First-principles data

r2SCAN+rVV10 gives a free-standing (110) slab of tetragonal (P42/nmc) Hf0.5Zr0.5O2 with 6 cation layers (3.6 x 3.6 x 5.2 Å reference cell for hkl, interleaved Hf and Zr planes, top and bottom surfaces each with 1 HCl adsorbed per 26 Å² cell) (remark: not checked against measurements; it may have no barrier to the lower form; only metastable) a mean bond length in cation layer 1 (counted from the surface, mean of both faces) of 2.147 Å, a mean bond length in cation layer 2 (counted from the surface, mean of both faces) of 2.123 Å and a mean bond length in cation layer 3 (counted from the surface, mean of both faces) of 2.151 Å.

r2SCAN+rVV10 predicts that a free-standing (-111) film of 5 cation layers cut from monoclinic (P21/c) ZrO2 (with 1 HF taken up on each face per 44 Å² cell) (remark: not checked against measurements) has a mean bond length in cation layer 1 (counted from the surface, mean of both faces) of 2.139 Å, a mean bond length in cation layer 2 (counted from the surface, mean of both faces) of 2.145 Å and a mean bond length in cation layer 3 (counted from the surface, mean of both faces) of 2.143 Å.

r2SCAN+rVV10 gives a freestanding (001)-oriented HfO2 thin film 6 cation layers thick, cut from the ferroelectric orthorhombic Pca2_1 phase (ε_biaxial = +1.5%, bare slab, polar axis ∥ [001], +/− faces defined by as-cut P) (remark: not checked against measurements; the film left that phase as it relaxed, and what it became depends on the search) a mean bond length in cation layer 1 (counted from the polarization's positive face) of 2.060 Å, a mean bond length in cation layer 2 (counted from the polarization's positive face) of 2.123 Å, a mean bond length in cation layer 3 (counted from the polarization's positive face) of 2.131 Å, a mean bond length in cation layer 4 (counted from the polarization's positive face) of 2.131 Å, a mean bond length in cation layer 5 (counted from the polarization's positive face) of 2.123 Å and a mean bond length in cation layer 6 (counted from the polarization's positive face) of 2.060 Å.